single N_Ti substitution 4.2 Å below the (100) surface of TiN, nitrogen relaxes away from the ideal site; rev-vdW-DF2 (remark: run without spin, though it may be magnetic); distance between N and the closest Ti atom 2.13 Å